| crystal | symmetry | case | functional | remark | result |
|---|---|---|---|---|---|
| IrRh2Co4 | #12 | - | DFT-PBEsol | - | average volume per atom 12.0 Å³ per atom |
| CoPt3Ni4 | P4/mmm | Mn substituting for Pt (site 2 of 2), 8.33% Mn | DFT-r2SCAN | - | density of states within about 0.4 eV of the Fermi energy 0.929 states/eV per atom; electron spin polarization in an energy window around EF -61.00 %; maximum local spin moment 3.986 μB |
| LaAgAl4Ge2 | R-3m | (10-10) surface, 6.1 Å film | DFT-PBEsol | - | mean nearest-neighbour distance 2.584 Å; film thickness t from the outermost nuclear positions 5.831 Å; minimum interatomic distance 2.421 Å |
| MnZnTi2O6 | #146 | Al_{Zn}, 1 in every 4 substituted | HSEsol | doubtful: the run may have ended in a false, metastable or unconverged electronic or spin state | net spin magnetization integrated over the cell 19 μB |